Simulation summary

La3Pt4Zn4 (#12), neutral La_Pt defect (next to 2 Zn), 33 atoms per supercell by r2SCAN → average DOS within approximately ±0.4 eV of the Fermi level 0.550 states/eV per atom
Ca2Pd3Sb4 (#139), neutral Sb_Pd defect (site 3 of 3), 36 atoms per supercell by r2SCAN → average DOS within approximately ±0.4 eV of the Fermi level 0.376 states/eV per atom
YNi2GeP (#107), As_Ge defect, 1-in-5 replacement by HSE06 → average DOS within approximately ±0.4 eV of the Fermi level 0.295 states/eV per atom
A15 Nb3Pt (#223), vanadium on the platinum site, 1-in-8 replacement by MS-B86bl → average DOS within approximately ±0.4 eV of the Fermi level 0.971 states/eV per atom